DFT results

formula; space group; system; method; remark; result; experiment
AuTaSe; Cc; -; r²SCAN+rVV10; -; mean atomic volume 19.9 A^3/atom; -
Cu₂Ga₂TaSe₅; P1̄; -; r²SCAN+rVV10; -; enthalpy of formation -0.55 eV/atom; -
kappa-gallium sesquioxide; -; -; r2SCAN; -; "D_calc 6.13 g/cm^3; cohesion energy 4.91 eV/atom"; "Ga2O3 (C2/m): cohesive energy = 4.94 eV per atom (heats of formation); Ga2O3 (hexagonal): density = 6440 kg/m³, or 6.44 g/cm³"
BaTi4Cu2; Cmcm; -; r2SCAN; the magnetic order is undecided; magnetic moment 0.12 μB per atom; -
Ca₂MoCu; Cmcm; -; r2SCAN; -; enthalpy of formation 0.03 eV/atom; -
SrTiNb₂N₅; C2/m; -; r2SCAN; -; magnetic moment 0.00 μB per atom; -
L21 Ru₂TiSn; -; -; r2SCAN; -; "D_calc 10.02 g/cm^3; cohesion energy 5.78 eV/atom"; -
KMn2AsTe; I4mm; (100) surface; r²SCAN+rVV10; -; E_surf 0.85 J/m2; -
Zr₃SiO₈; I4̄2m; -; diffusion Monte Carlo on cohesion (with LDA's fixed nodes); -; cohesive energy E_coh from diffusion quantum Monte Carlo 7.32 eV/atom; -
FeSc₃O₆; P6̄m2; -; r²SCAN+U; -; calculated smallest direct band-gap energy Eg,dir 2.34 eV; -
SiSe₃; C2/m; -; r²SCAN+rVV10; -; calculated smallest direct band-gap energy Eg,dir 1.39 eV; -
As₄Te₄; P2₁/c; (301) surface plane; r²SCAN+rVV10; -; E_surf 0.24 J/m2; -